DFT results

When a neutral vanadium-on-hafnium antisite in Ba3Hf2VO9 (No. 164) (calculated in a cell of 30 atoms) is calculated with DFT (r2SCAN) (remark: doubtful: the run may have ended in a false, metastable or unconverged electronic or spin state), the mean density of states in a window of roughly ±0.4 eV centred on E_F is 0.219 states/eV per atom, the spin polarisation near the Fermi level is 99.86 % and the highest spin moment of any atom is 1.044 μB.
When Pt5B2 (110) (No. 15) (slab thickness = 9.0 Å) is calculated with hybrid DFT (HSE06), the mean density of states in a window of roughly ±0.2 eV centred on E_F is 0.285 states/eV per atom.
We ran MS-B86bl on a neutral calcium monovacancy in CaAg2Zn2 (No. 139) (relative to the pure elements, supercell of 25 atoms) (remark: doubtful: it includes the strain energy of another functional's geometry) and found that its ΔE_f is 2.80 eV.
We ran OFR2 on In substituting for Si in V6SiC3 (P21/m) (1 in 4) and found that its mean density of states in a window of roughly ±0.4 eV centred on E_F is 0.670 states/eV per atom.
We ran DFT (LDA) on a neutral native oxygen interstitial in Cs4FeO3 (No. 2) (relative to the pure elements, supercell of 32 atoms) (remark: doubtful: it includes the strain energy of another functional's geometry) and found that its ΔE_f is -3.34 eV.
We ran DFT (r2SCAN) on a substitutional silver impurity at the palladium site (next to 6 Cu and 8 Pd) in Pd7Cu4Ga (No. 164) (substituted fraction x = 1/21) and found that its length of lattice vector a is 4.270 Å, its lattice parameter c is 10.47 Å, its average distance from the impurity site to the 14 nearest atoms is 2.801 Å and its ΔV/V (per-atom volumes) is 0.406 %.
We ran HSE12s on a neutral oxygen interstitial in Ca4Pd2N (No. 139) (calculated in a cell of 35 atoms) and found that its mean density of states in a window of roughly ±0.4 eV centred on E_F is 0.286 states/eV per atom.
When Cs substituting for Ba (12-fold site) in Ba2Ta2O7 (Cmcm) (1 in 8) is calculated with DFT (r2SCAN), the calculated largest eigenvalue gap in the neighborhood of the Fermi level is 3.402 eV and the calculated energy of the lowest unoccupied state relative to the highest occupied state is 0.000 eV.
We ran vdW-DF3-opt2 on MgPt2Al (I4/mmm) and found that its mean density of states in a window of roughly ±0.2 eV centred on E_F is 0.275 states/eV per atom and its Fermi velocity averaged over the Fermi surface is 8.903 10⁵ m/s.
We ran DFT (r2SCAN) on Pt8Ag (100) (No. 139) (slab thickness = 5.0 Å) and found that its work function is 5.55 eV.
We ran DFT (r2SCAN) on LiSeAsS (010) (No. 8) (slab thickness = 5.3 Å) and found that its surface energy is 0.14 J m-2.
We ran DFT-PBEsol on a (10-10) film of MgPd3Cu2 (approximately 7 Å thick, {211} in cubic notation, with silver replacing the outermost copper) and found that its nearest-neighbor distance averaged over all atoms is 2.549 Å, its thickness d from the bottommost to the topmost atom is 6.513 Å and its substituent–host nearest-neighbor distance in the film is 2.612 Å.
We ran AM05 on the (010) surface of CoPd2 (Immm) (9.2 Å film) and found that its net spin moment is 0.91 μ_B/atom.
When Au substituting for S (site 2 of 3) in V5S8 (C2/m) (1 in 16) is calculated with DFT (r2SCAN), the length of lattice vector a is 11.33 Å, the b-axis length is 6.950 Å, the lattice parameter c is 8.059 Å, the average distance from the impurity site to the 3 nearest atoms is 2.685 Å and the ΔV/V (per-atom volumes) is 4.495 %.
When SrPd2Sb2 (100) (No. 129) (slab thickness = 11.6 Å) is calculated with DFT-PBEsol, the work function is 4.03 eV.
We ran MACE-MPA-0 (machine-learned potential) on Ti6As2O (No. 12) and found that its Voigt–Reuss–Hill shear modulus is 67.24 GPa, its Young's modulus (Voigt–Reuss–Hill average) is 175.9 GPa, its VRH Poisson's ratio is 0.308, its longitudinal wave speed c_L in a polycrystal is 6.483 km s⁻¹, its transverse sound velocity v_t of the polycrystalline aggregate is 3.413 km s⁻¹ and its Debye temperature from elastic constants is 466.1 K.